{"compound": "IrLaC", "space_group": "No. 123", "method": "r2SCAN+rVV10", "transport spin polarization (negative if minority spins dominate) [%]": 0.0, "rms electron velocity at the Fermi level [10⁵ m/s]": 8.35, "lowest Drude plasma frequency in any crystal direction [eV]": 3.42, "ρλ product [10⁻¹⁶ Ω m²]": 12.0, "(ρλ)_min (best transport axis) [10⁻¹⁶ Ω m²]": 5.4, "resistivity scaling figure of merit ρ0 × λ (worst axis) [10⁻¹⁶ Ω m²]": 30.2}
{"compound": "SnRuLa", "space_group": "No. 62", "method": "r²SCAN", "transport spin polarization (negative if minority spins dominate) [%]": 0.0, "lowest Drude plasma frequency in any crystal direction [eV]": 2.16, "maximum plasma frequency over all directions [eV]": 3.10, "ρλ product [10⁻¹⁶ Ω m²]": 24.7, "(ρλ)_min (best transport axis) [10⁻¹⁶ Ω m²]": 17.6, "resistivity scaling figure of merit ρ0 × λ (worst axis) [10⁻¹⁶ Ω m²]": 34.1}
{"compound": "WMo3C4", "space_group": "P-6m2", "method": "r²SCAN", "transport spin polarization (negative if minority spins dominate) [%]": 0.0}
{"compound": "Ru3Sc3SiAs2", "space_group": "No. 189", "method": "r²SCAN", "transport spin polarization (negative if minority spins dominate) [%]": 0.0}
{"compound": "OsScB2", "space_group": "No. 62", "method": "r²SCAN", "transport spin polarization (negative if minority spins dominate) [%]": 0.0, "lowest Drude plasma frequency in any crystal direction [eV]": 1.93, "maximum plasma frequency over all directions [eV]": 2.18, "ρλ product [10⁻¹⁶ Ω m²]": 30.6, "(ρλ)_min (best transport axis) [10⁻¹⁶ Ω m²]": 27.2, "resistivity scaling figure of merit ρ0 × λ (worst axis) [10⁻¹⁶ Ω m²]": 33.8}
{"compound": "ReBa3N3", "space_group": "No. 176", "method": "r2SCAN+rVV10", "transport spin polarization (negative if minority spins dominate) [%]": 0.0, "rms electron velocity at the Fermi level [10⁵ m/s]": 1.80, "lowest Drude plasma frequency in any crystal direction [eV]": 1.27, "ρλ product [10⁻¹⁶ Ω m²]": 51.2, "(ρλ)_min (best transport axis) [10⁻¹⁶ Ω m²]": 36.6, "resistivity scaling figure of merit ρ0 × λ (worst axis) [10⁻¹⁶ Ω m²]": 63.9}
{"compound": "OsTi2", "space_group": "No. 164", "method": "r²SCAN", "transport spin polarization (negative if minority spins dominate) [%]": 0.0}
{"compound": "Ni3Zr", "space_group": "No. 194", "method": "r²SCAN", "transport spin polarization (negative if minority spins dominate) [%]": 0.0, "lowest Drude plasma frequency in any crystal direction [eV]": 2.42, "maximum plasma frequency over all directions [eV]": 2.74, "ρλ product [10⁻¹⁶ Ω m²]": 37.6, "(ρλ)_min (best transport axis) [10⁻¹⁶ Ω m²]": 27.6, "resistivity scaling figure of merit ρ0 × λ (worst axis) [10⁻¹⁶ Ω m²]": 45.9}